With GGA-PBEsol, we obtain for Zr_U in UFe2P2 (I4/mmm, #139) (sublattice concentration 1/5) an a-axis lattice constant of 3.744 Å, a cell parameter along the c axis of 9.190 Å, an average nearest-neighbor distance at the 16-coordinate dopant site of 2.918 Å and an atomic volume change ΔΩ/Ω0 of -0.913 %.
Calculations on Sn substituting for In (site 2 of 2) in ScIn2CrO6 (R3) (1 in 8) with GGA-PBEsol yield a substitution energy E_sub of 0.99 eV.